DFT results

[LDA] CaWMnP₂ [I-4m2], under uniaxial strain of +2% in the [100] direction: electronic DOS in a window of about ±0.2 eV centered on the Fermi energy = 0.731 states/eV per atom, electron spin polarization in an energy window around EF = -7.26 %, maximum atom-resolved spin moment = 1.999 μ_B
[GGA-PBEsol] Hf₅RhRu₄ [P4/mmm], under biaxial strain of -2% in the (001) plane: strain energy per atom = 16.76 meV per atom, mean in-plane stress (negative in compression) = -6.965 GPa
[LDA] Fe₂Al₂Si [P-3m1]: electronic DOS in a window of about ±0.2 eV centered on the Fermi energy = 0.796 states/eV per atom
[GGA-PBEsol] Ta₃Nb [Cmcm], shear strain of +3.38% between the [001] and [100] directions: electronic DOS in a window of about ±0.2 eV centered on the Fermi energy = 1.333 states/eV per atom, strain energy per atom = 4.007 meV per atom, shearing stress = 2.118 GPa
[GW (G0W0 from PBEsol)] MgAu2Ga [Fm-3m]: calculated band gap = 0.0 eV
[MS0] Pd₂Te [P6₃/mmc]: electronic DOS in a window of about ±0.2 eV centered on the Fermi energy = 0.561 states/eV per atom
[CAM-B3LYP] AgCuZnSiTe4 [I-4]: mean atomic volume = 29 A^3/atom
[GGA-PBEsol] CdMnOS [P4/nmm] (remark: not the ground state): total magnetic moment per atom = 1.1 μB/atom
[HSE03] WCr₂PtN [P4/mmm]: total magnetic moment per atom = 0.0 μB/atom
[mTASK] Mn₂CP₂O₂ [C2/m]: total magnetic moment per atom = 0.0 μB/atom
[HISS] CrAl₃ [I4/mmm] (remark: not the ground state): electronic DOS in a window of about ±0.2 eV centered on the Fermi energy = 0.313 states/eV per atom, electron spin polarization in an energy window around EF = -4.97 %, maximum atom-resolved spin moment = 3.574 μ_B
[MS0] Ga₃BNAs₃ [Cm] (remark: doubtful: it includes the strain energy of another functional's geometry): enthalpy of formation = -0.1 eV atom⁻¹
[r²SCAN] MgBeMn₂Te₄ [R3m] (remark: not the ground state): elastic-constant Debye temperature TD = 196.4 K
[r²SCAN] HfWN [P4/nmm] (remark: doubtful): elastic-constant Debye temperature TD = 446.2 K
[PBEsol+D3] ZnBH5 [C2/c]: calculated band gap = 2.3 eV
[vdW-DF2] Ca₂TeF₂ [P-3m1], under biaxial strain of -1.5% in the (11-20) plane: average electron effective mass = 0.49 m0